- bare W(110) slab, H2 adsorbed, A = 1.13 nm², P = 10 Pa: transition-state theory on optB88-vdW//r2SCAN+rVV10 (remark: not checked against measurements; the adsorbed molecule has a nearly broken bond) log10 of the equilibrium fractional coverage by the intact molecule at 250 °C, ignoring reactions -6.6
- •Si≡C_3 centre near the polar-face 4H-SiC/SiO2 interface, 0.8 Å into the 4H-SiC from interface 1, the Si face, (0001), of 4H-SiC against SiO2, total charge 0, reaction: Si• + HCl → Si-Cl + H: r2SCAN + transition-state theory with a kT/h prefactor (remark: one path at one site in one model; the released atom ends up bonded, not free; not checked against measurements) log10(k_rev/s⁻¹) with zero-point energy correction at 125 °C -15.7, log10(k_rev/s⁻¹) with zero-point energy correction at 400 °C -3.8
- the aqueous cleavage of the Ge-Ge bond of GeH(GeH3)(OH)-GeH3 (a cluster model of germanium) by HF2⁻, 3 further explicit waters, etchant at 1 mol/L, direct path with no adduct: r2SCAN-D4/SMD//B3LYP-D4 (remark: this method missed its lab check) Gibbs free energy of the reactant complex relative to the separated reactants at 25 °C 16.3 kJ mol⁻¹, Gibbs free energy of the first transition state (Ge-F bond formation and Ge-Ge bond cleavage) relative to the separated reactants at 25 °C 111.8 kJ mol⁻¹, ΔG(separated reactants → intermediate) at 25 °C, with the bond cleaved and a new substituent on the central atom 108.5 kJ mol⁻¹, free energy of the second transition state (2 hydrogen transfers) with respect to the isolated reactants at 25 °C 109.9 kJ mol⁻¹, Gibbs energy ΔG of the post-reactive complex relative to the reactants at infinite separation (25 °C) 3.8 kJ mol⁻¹
- aqueous reaction Si(OH)3-NH2 + F⁻ (Si–N cleavage, SiN_x cluster model), 3 additional explicit water molecules, 1 M etchant, associative mechanism: ωB97M-V/SMD//B3LYP-D4 (remark: this method missed its lab check; the change with temperature is unreliable; ωB97M-V's Si-N barriers are far below those from measured etch rates) effective activation Gibbs energy at 80 °C (maximum rise above the lowest preceding minimum, reactants included) 58.7 kJ mol⁻¹, decadic logarithm of the Eyring–Polanyi rate per bond in s⁻¹ at 80 °C with etchant at 1 mol dm⁻³ 4.2
- clean germanium-terminated silicon (001) surface, 2×1, neutral C atom on Si's site, 2.36 nm² surface cell: r2SCAN+rVV10 (remark: this method missed its lab check) E(layer 2) − E(layer 9) -0.09 eV, ΔE_seg (L9 → L3, trough site between dimer rows), <0 favourable 0.22 eV, segregation energy from layer 9 to layer 3 (beneath a dimer row), negative if favorable -0.64 eV, fourth-layer segregation energy between the dimer rows, referenced to the ninth layer, negative if favourable 0.17 eV, E_seg(9→4), site below a dimer row, negative = favourable -0.56 eV, segregation energy from the ninth to the sixth atomic layer, negative if favourable -0.06 eV
- Be-doped monoclinic ZrO2 (P21/c) with Be on 3.12% of cation sites and charge-compensating vacancies on 1.56% of O sites, in-plane lattice fixed to the polar phase's (001) plane at -2% biaxial strain, most stable orientation of this phase, one Zr31BeO63 special quasirandom structure: r2SCAN+rVV10 (remark: not checked against measurements) calculated bandgap energy (counting any defect levels) 4.04 eV
- Al-terminated Al₃Ta(110) slab with Cl substituted at one Al site 5.3 Å below the surface: BEEF-vdW on rescaled rev-vdW-DF2 geometries (remark: the same calculation in rev-vdW-DF2 missed its lab check on pure metals) Cl-for-Al substitutional energy with μ(Cl) = E(HCl, gas) − ½E(H2, gas) and μ(Al) = E(solid Al) per atom 4.00 eV
- Cl-adsorbed GaAs(110) (θ = 5.9 Cl/nm², initially adsorbate-free surface), 1.35 nm² surface cell: r2SCAN+rVV10 (remark: a rebuilt layer, which a real surface needn't reach; from a provisional projection) ⟨ICOHP⟩ of Cl–Ga bonds, added Cl bound to 2 Ga -4.19 eV, mean ICOBI per Cl–Ga bond, added Cl with 2 Ga neighbors 0.57
- 5-layer stack of MoS2 in AbA CaC AbA BcB CaC stacking, registry given bottom first, anions in caps: rev-vdW-DF2 with spin-orbit coupling (remark: not checked against measurements) energy of the conduction band bottom at 0.56 of the Γ-to-K line with the top-side vacuum level set to zero -4.732 eV, layer-projected weight of the conduction band minimum (CBM) on layer 1 from the bottom 14 %, layer-projected weight of the conduction band minimum (CBM) on layer 2 from the bottom 44 %, layer-projected weight of the conduction band minimum (CBM) on layer 3 from the bottom 30 %, layer-projected weight of the conduction band minimum (CBM) on layer 4 from the bottom 10 %, layer-projected weight of the conduction band minimum (CBM) on layer 5 from the bottom 2 %
- wurtzite-structure GaN containing 25 at.% magnesium and 25 at.% hafnium relative to total cations, 0 GPa, one Ga24Mg12Hf12N48 quasirandom supercell, spatially uniform +P to −P switching through P6_3/mmc: DFT (LDA) (remark: the same calculation in r2SCAN+rVV10 missed its lab check; real films switch at far lower fields) intrinsic switching field from the maximum slope of the energy path, forward 10.0 MV/cm, Ec,int from the path's maximum slope, backward direction 11.2 MV/cm
- amorphous InGaZnO4 of low density (5.24 g/cm³), Zn atom (bonded to 4 O; 3.29 Å from the defect) at interstitial H (charge -1; as H on metal; nearest metals Ga at 1.6 Å, Zn at 3.1 Å, Zn at 3.2 Å, Ga at 3.2 Å and Zn at 3.3 Å): LAK on r2SCAN geometries (remark: such values missed their lab check; a learned potential made the glass; usually not the lowest form at this charge) QCC C_Q for Zn-67 -19.3 MHz
- hydroxylated monoclinic HfO2(-111) surface (2.3 terminal OH/nm², 2.3 bridging OH/nm²), O atom (in CH3O3S; bonded to S, and to Hf of the surface; one of 2 alike) of the adsorbed product of the step OH* + MeSO3H → O3SMe* + H2O, adsorbed at an areal density of 0.76/nm²: r2SCAN on r2SCAN+rVV10 geometries (remark: the product may have lower forms) atoms-in-molecules (AIM) charge on O in the ground state -1.36 e, Bader charge on core-ionised O, counting the hole's positive charge -0.78 e, Bader electrons gained by the adsorbate upon core-hole creation (overestimates the charge transfer) 0.17, CLS_max − CLS_min for O 1s over like atoms (initial state) 0.14 eV
- wurtzite AlN with Be on 18.8% of the cation sites and compensating vacancies on 6.25% of the N sites, stress-free, one quasi-random Al39Be9N45 cell, single domain: DFT-r2SCAN (remark: not checked against measurements) 33 component of the piezoelectric stress tensor e 1.34 C/m2, 31 component of the piezoelectric stress tensor e -0.48 C/m2, 15 component of the piezoelectric stress tensor e -0.23 C/m2, effective piezoelectric stress coefficient e31,f of a clamped film -0.89 C/m2
- free-standing brookite TiO2(100) slab with 6 cation layers, orientation given for a 9.2 × 5.4 × 5.1 Å bulk cell, each surface carrying 1 adsorbed NH3 per 28 Å²: one-shot HSE06 on r2SCAN+rVV10 orbitals and geometries (remark: not checked against measurements; sensitive to the arrangement of H) Δ(E_vac − E_VBM) relative to the bare film (bulk VBM, mean of the two faces) -1.89 eV
- nickel monosilicide in Pnma, Co_Ni: RPBE + defect scattering theory (remark: not checked against measurements) orientationally averaged specific residual resistivity (dilute limit) 2.16 μΩ cm per at.%
- gaseous AlMe(SiH3), name: methyl(silyl)aluminium: ωB97M-V//ωB97X-D3(BJ) energy change of the cation on relaxation from the neutral geometry -0.87 eV, E(anion, optimized) − E(anion, neutral geometry) -0.44 eV
- polar orthorhombic (Pca21) ZrO2 with Lu on 3.12% of the cation sites and Nb on 3.12% of the cation sites, stress-free, one quasi-random Zr30LuNbO64 cell: DFT-r2SCAN mean strain-clamped static permittivity, electronic plus ionic 26.2, εa at fixed strain (static, long axis) 22.2, εb at fixed strain (static) 28.5, clamped static relative permittivity along the polar axis c 28.0
- clean α-Al2O3(0001) surface, C atom (in CHO2; bonded to H and 2 O) of reacted HCOOH (split into CHO2 (on Al) and H (on O)), adsorbed at an areal density of 0.73/nm²: r2SCAN ΔSCF on r2SCAN+rVV10 geometries (remark: not checked against measurements; other products may be lower; less sure, as electrons probably drifted into a level that the hole pulls down) EB(C 1s) − EB(C 1s of gaseous HCOOH, site bonded to H and 2 O) -2.25 eV, final-state (screening) part of the C 1s shift (relative to C bonded to H and 2 O in gaseous HCOOH) -1.58 eV
- La-doped monoclinic Hf0.5Zr0.5O2 (P21/c) with La on 6.25% of cation sites and charge-compensating vacancies on 1.56% of O sites, relaxed lattice parameters and positions (zero stress), one Hf15Zr15La2O63 SQS, no configurational averaging: DFT-PBEsol (remark: not checked against measurements) pseudocubic lattice parameter, shortest axis 5.134 Å, intermediate-length cell edge in the pseudocubic setting 5.235 Å, longest pseudocubic axis 5.294 Å
- wurtzite AlN with Sc on 50% of the cation sites, stress-free, one quasi-random Al24Sc24N48 cell, uniform polarization reversal through the layered hexagonal structure: HSE06 on r2SCAN+rVV10 geometries calculated bandgap energy (at the transition state) 2.41 eV
- gas-phase ion-pair formation e⁻ + MoF5(SMe) → MoF4(SMe)⁺ + F⁻ + e⁻: B2GP-PLYP-D3(BJ)//ωB97X-D3(BJ) (remark: not checked against measurements) thermochemical onset at 0 K 8.95 eV
- reaction Ti(N(CH3)2)4* + H* → Ti(N(CH3)2)3* + HN(CH3)2* on Si-terminated C49-TiSi2(021) (axes a < c < b): rev-vdW-DF2 (remark: this method missed its lab check; the saddle is only one stage's, and another may be higher; DFT didn't follow the whole path) ΔE‡ from the separately adsorbed reactants 0.91 eV
- O atom elimination from PtOBr upon gas-phase electron capture to leave the PtBr⁻ anion: PBE0-D3(BJ)//ωB97X-D3(BJ) (remark: not checked against measurements; includes a large, rough spin-orbit shift; a ground state's spin is unsure) thermochemical onset at 0 K 1.72 eV
- β-ZrF4(100), reaction Zr* + F* + Si(CH3)3(OCH3)(g) → Zr(OCH3)* + SiF(CH3)3(g) at a top Zr atom (originally bonded to 6 F), 1.54 nm² cell: r2SCAN+rVV10 (remark: not checked against measurements) reaction energy of the ligand's uptake -0.59 eV
- monoclinic zirconium oxide in P2_1/c, Cr_Zr, global-minimum configuration found for each charge state: DFT-r2SCAN (remark: the supercell may bias an open shell's anisotropy; not checked against measurements) P_min (q = -1, EF at VBM), lowest principal value of the elastic dipole tensor Pij (P > 0 for expansion) -10.7 eV, middle principal elastic dipole moment at charge -1, Fermi level at VBM (sign convention: positive expands the crystal) -2.9 eV, highest principal component of the elastic dipole tensor, P_max (charge state -1, Fermi level at the valence band maximum, positive for expansion of the host) 1.1 eV
- H-atom loss on electron ionization of gaseous CH2ClBr (products: CHClBr⁺ + H + 2 e⁻): PBE0-D3(BJ)//ωB97X-D3(BJ) thermochemical onset at 0 K 12.13 eV
- gallium(III) nitride, Be_Ga–H_i pair, charge 0, C3v symmetry, local vibrational mode: the 4th highest of 5, in a phonon gap: DFT-r2SCAN (remark: its lab check passed, but had no case like this) H→D isotope shift of the defect's harmonic vibrational frequency -5.1 cm^-1, harmonic isotopic frequency ratio ω_H/ωD (D substituted for the H atom of the defect) 1.011, Δω_harm (¹⁴N → ¹⁵N at an N site 1.01 Å from the defect H) -5.3 cm^-1
- bare Si(100), with buckled dimers (p(2×2)), surface Si atom (bonded to 3 Si, and to N of the adsorbate; 0.4 Å below the adsorbate-free surface's top heavy atom) beside intact adsorbed tBuNH2, coverage 0.85 per nm²: r2SCAN ΔSCF on r2SCAN+rVV10 geometries silicon 2p3/2 ionisation energy referred to the adsorbate-free surface's vacuum level after calibration against a single measured line 105.03 eV, Si 2p3/2 CLS relative to the substrate component 0.79 eV, initial-state Si 2p3/2 chemical shift referenced to the substrate signal 0.66 eV, final-state term of ΔEB(Si 2p3/2) relative to the substrate peak 0.13 eV
- V_O near the a-SiO2/a-InGaZnO4 interface, 0.8 Å deep in the a-InGaZnO4 layer measured from interface 1, bonded to 1 Ga, 1 In and 1 Si: TASK (remark: one site in one model; a lower structure may be missing; the same calculation in HSE06 missed its lab check) effective correlation energy U (negative for negative-U behavior), charge state +1 -1.08 eV
- W solute at the (20-21)[1-210] symmetrical tilt grain boundary in hcp Ru, solute coverage of one atom per 0.72 nm²: DFT-r2SCAN (remark: only its sign was checked against measurements; the host has moments that may be an artifact) Rice-Wang strengthening energy per solute atom (positive = strengthening, negative = embrittling), solute in its most stable site on either fracture surface -0.20 eV, change in work of separation per area, solute in the most favourable surface site on either side of the fracture -0.04 J/m²
- gaseous SeOF2, name: difluorooxoselenium: PBE0-D3(BJ)//ωB97X-D3(BJ) (remark: not checked against measurements) vertical IP 12.15 eV, adiabatic ionization energy 11.74 eV, VEA 0.11 eV, vertical detachment energy of the anion 3.76 eV
- tetragonal (P42/nmc) HfO2 with Sc on 12.5% of the cation sites and compensating vacancies on 3.12% of the O sites, clamped to the polar phase's (111) plane at +2% biaxial strain, in its own lowest orientation, one quasi-random Hf28Sc4O62 cell: DFT-PBEsol (remark: the same calculation in r2SCAN+rVV10 missed its lab check; the tetragonal cell is distorted, and is tetragonal only on average) mean strain-clamped static permittivity, electronic plus ionic 27.1, zero-frequency out-of-plane permittivity, strain-clamped, with the fourfold axis roughly 55° from the film normal 23.7, smallest principal component of the clamped static dielectric tensor 20.5, median principal value of the static relative permittivity tensor, constant strain 29.5, largest principal static relative permittivity ε^S 31.3